Computed values

PBEsol run on Hf-Ti-Ni compound Hf₂TiNi [P4/mmm, #123], (110) face, 6.6 Å film finished: work function φ = 3.98 eV
vdW-DF2 run on Co-Cu-In-Bi compound CoCuInBi [Pmc2₁, #26], (010) face, 16.4 Å film finished: work function φ = 4.34 eV
r2SCAN+rVV10 run on Ca-La-Ni compound CaLa₂Ni₂ [Cmmm, #65], (100) face, 8.3 Å film finished: work function φ = 2.42 eV
PBEsol run on Ca-Mg-Zn compound Ca₂Mg₄Zn, thin (0001)-oriented layer, about 15 Å thick (on the ordered crystal's own axes), with Cd for the outermost Mg finished: work function φ = 3.98 eV
r2SCAN run on Bi4 Sb2 Se1 Te8, neutral Bi vacancy defect (Vac_{Bi}) (next to 2 Se and 4 Te) in a sheet, 30-atom cell (remark: doubtful: the cell, or its vacuum, may be too small for this result) finished: work function φ = 5.42 eV
HSE06 run on Hf-Ni-Cu compound Hf₂Ni₃Cu₄ [C2/m, #12], (001) face, 18.1 Å film finished: work function φ = 4.47 eV
BEEF-vdW run on Y4RuCu3 [P4/mmm], (110) surface, 9.6 Å film finished: work function φ = 3.52 eV
r2SCAN run on Heusler ScCu2Ga [Fm-3m], (110) surface, 8.6 Å film finished: work function φ = 3.91 eV
PBEsol+SOC run on La-Y-Co compound LaYCo₂ [Amm2, #38], (010) face, 4.0 Å film (remark: doubtful) finished: work function φ = 2.86 eV
PBEsol run on Co-Ni-Al compound Co₃Ni₂Al₅ [P4/mmm, #123], (101) face, 11.1 Å film finished: work function φ = 4.19 eV
TASK run on Rh-Cu-Al compound Rh₂CuAl [Fm-3m, #225], (110) face, 10.4 Å film finished: work function φ = 4.52 eV
r2SCAN+rVV10 run on strontium palladium silver silicide SrPdAgSi₂ [I-4m2, #119], (100) face, 6.5 Å film finished: work function φ = 3.92 eV
r2SCAN run on zirconium sulfide Zr₂S₃ [C2/m, #12], (010) face, 10.7 Å film finished: work function φ = 4.05 eV
AM05 run on Ta-Co-Al compound Ta₂Co₂Al [P4/mbm, #127], (100) face, 6.8 Å film finished: work function φ = 3.74 eV
HSE06 run on Ca-Hf-Ir compound Ca₂HfIr₃ [P6₃/mmc, #194], (10-10) face, 14.7 Å film finished: work function φ = 3.25 eV
r2SCAN+SOC run on V-Ga compound V₅Ga₃ [I-4m2, #119], (100) face, 9.1 Å film finished: work function φ = 4.50 eV
PBEsol run on Ta-W-Pd compound Ta₅W₄Pd [P4/mmm, #123], (110) face, 9.1 Å film finished: work function φ = 4.77 eV
r2SCAN run on In-Sn compound In₅Sn₆ [C2/m, #12], (110) face, 5.4 Å film finished: work function φ = 4.26 eV
r2SCAN+SOC run on MgScZnIn [F-43m], (110) surface, 16.8 Å film finished: work function φ = 4.18 eV
HSE06 run on V-Cr compound V₁₁Cr [Cmmm, #65], (010) face, 6.3 Å film finished: work function φ = 5.02 eV
PBEsol run on tantalum molybdenum nitride TaMoN [Cm, #8], (010) face, 7.3 Å film finished: work function φ = 4.01 eV
rVV10 run on zirconium rhodium arsenide ZrRhAs [Pnma, #62], (010) face, 7.8 Å film finished: work function φ = 4.44 eV
HISS run on Hf-Ta-Nb compound HfTa₄Nb₅ [P4/mmm, #123], (101) face, 6.4 Å film finished: work function φ = 3.83 eV
HSE06 run on uranium tungsten carbide UWC₂ [Pnma, #62], (001) face, 16.5 Å film finished: work function φ = 5.05 eV